First-principles data

## Na3Y2ScO6 [C2/m]
DFT-r2SCAN results
electron effective mass: 1.10 m₀

## BiCoYLa2 [P4/mmm]
r2SCAN+rVV10 results
CIE 1976 lightness: 73
CIE a*: 2
b* (CIELAB color): 2
CIE 1976 a,b chroma: 3

## Zr5Rh2Al4 [Pbam]
DFT-r2SCAN results
real part of the dielectric constant at a wavelength of 633 nm: 0.08
imaginary part of the dielectric constant at a wavelength of 633 nm: 25

## C10H16Ga2 [P21/c]
DFT-HSE06 results
computed E_g: 4.4 eV